{"formula": "LaTiO3", "sg": "P-3m1", "xc": "MACE-MPA-0+D3(BJ) (machine-learned potential)", "ΔH_f [eV per atom]": -3.12}